First-principles data

Formula; Case; Theory; E_HOMO − E_vac of the slab after the reaction step with any gaseous product removed [eV]; Slab ε_LUMO referenced to the vacuum level (after the step, any evolved gas removed) [eV]; Post-step minus pre-step surface dipole moment per cell (outward positive, any released gas excluded) [e Å]
α-cristobalite SiO2(101) surface with 4.9 single silanol groups/nm²; "reaction O-SiCl3* + H2O2 → O-SiCl2(OOH)* + HCl (co-reactant's ligand exchange; following O-H* + SiCl4 → O-SiCl3* + HCl; the grafted Si is bonded to one O of the surface), cell area 1.63 nm²"; r2SCAN+rVV10; -8.01; -2.29; 0.10